We ran r2SCAN+SOC on RuO2 (space group P42/mnm) (+1.5% uniaxial strain along [100], other dimensions held) and found that its near-Fermi-level density of states (DOS, window half-width ≈ 0.2 eV) is 0.520 states/eV per atom, its strain-induced change in total energy is 2.329 meV/atom and its σ (uniaxial, tension positive) is 4.824 GPa.